Simulation summary

* clean Pt(111) surface, surface Pt atom (bonded to 9 Pt, and to Ru of the adsorbate; 0.1 Å above the adsorbate-free surface's top heavy atom) beside the adsorbed product of the step RuO4 → RuO3* + O*, θ = 0.94 nm⁻²: PBEsol ΔSCF on r2SCAN+rVV10 geometries (remark: its lab check passed, but had no case like this; the program warned about the relaxation's electronic state; the product may have lower forms) core-level Pt 4f7/2 binding energy (from the Fermi level, calibrated to one measured line) 71.12 eV, core-level Pt 4f7/2 binding-energy shift (relative to the substrate's own line) 0.06 eV